Computed values

| Compound | Case | Method | Remark | Result |
|---|---|---|---|---|
| three-step thermal ALD of RuAl with RuH$_{2}$(PF$_{3}$)$_{4}$, Al(CH$_{3}$)$_{3}$ and H$_{2}$ pulses, in that order, on Al-terminated RuAl(100) | doses: 10 Pa for 2 s then 100 Pa for 10 s then 100 Pa for 10 s, with 5 s purges | a mean-field microkinetic model on rev-vdW-DF2 (worse than guessing on published processes) | this model missed its lab check; growth from the precursor alone may be false; no growth of RuAl, with solid RuP2 favoured; that may be false, as this functional puts deposition too far uphill | net per-cycle Al growth at 200 °C 0.00 atoms/nm²; net per-cycle Ru growth at 200 °C 0.00 atoms/nm² |
| thermal ALD of Al3Ti on Al-terminated Al3Ti(110) from Ti(CH3)Cl3, then Al(C2H5)3 | doses: 10 Pa for 2 s then 100 Pa for 10 s, with 5 s purges | a mean-field microkinetic model on rev-vdW-DF2 (worse than guessing on published processes) | this model missed its lab check; the model has no sink for the precursor's carbon, so any that stays limits growth; saturation is unsure, as dense layers rebuild the surface; no growth of Al3Ti, with solid TiC favoured; that may be false, as this functional puts deposition too far uphill; not yet steady | net per-cycle Al growth at 100 °C 0.00 atoms/nm²; net per-cycle Ti growth at 100 °C 0.010 atoms/nm² |